Calculated properties

We ran optPBE-vdW on a neutral selenium-on-tellurium antisite (site 1 of 2) in InGa₃TeSe₃ (space group P1) (32-atom cell, from the pure elements) (remark: doubtful: it includes the strain energy of another functional's geometry) and found that its formation enthalpy is -0.6 eV.

When the (101) facet of Ta₂W₃ (space group P4/mmm) (12.5 Å film) is calculated with GGA-PBEsol, the near-Fermi-level density of states (DOS, window half-width ≈ 0.2 eV) is 0.787 states/eV per atom.

When Pd12AlCd3 (space group Im-3m) is calculated with GGA-PBEsol, the ΔEf is -0.3 eV/atom.

We ran PBEsol+DMFT on the (110) surface of HfFePtAl (space group F-43m) (8.7 Å film) and found that its largest lasting magnetic moment of any d shell in the paramagnetic regime is 1.796 Bohr magnetons and its largest instantaneous d-electron local moment is 2.299 Bohr magnetons.

When a (11-20) film of NiF3 (about 10 Å thick) is calculated with r²SCAN, the net spin moment is 0.2 μB per atom.

When a neutral selenium monovacancy in PdBiSe (space group P3m1) (27-atom cell) is calculated with r²SCAN, the near-Fermi-level density of states (DOS, window half-width ≈ 0.4 eV) is 0.402 states/eV per atom.

When a neutral silicon-on-titanium antisite in HfTiSi₂O₈ (space group Immm) (48-atom cell, from the pure elements) is calculated with DFT-LDA (remark: doubtful: it includes the strain energy of another functional's geometry), the formation enthalpy is 1.9 eV.

We ran r²SCAN on the (110) facet of Ni₂AgCuIn₈ (space group P422) (9.3 Å film) (remark: doubtful) and found that its near-Fermi-level density of states (DOS, window half-width ≈ 0.2 eV) is 0.528 states/eV per atom.

We ran optB88-vdW on substitutional sulfur on the tellurium site (site 2 of 4) in WMo₂Se₂Te₄ (space group P3m1) (1 in 28) (remark: doubtful: it includes the strain energy of another functional's geometry) and found that its substitution energy is -1.3 eV.

We ran PET-OMat-S (machine-learned potential) on substitutional arsenic on the aluminum site in Fe₂Al₃Si (space group Fd-3m) (1 in 12) and found that its substitution energy is 1.3 eV.

When the (001) facet of TiTa₅W₆ (space group Immm) (13.6 Å film) is calculated with GGA-PBEsol, the near-Fermi-level density of states (DOS, window half-width ≈ 0.2 eV) is 0.946 states/eV per atom.

We ran HSEsol on the (110) surface of BeTlCl3 (space group C2/m) (13.5 Å film) and found that its computed energy band gap is 5.4 eV.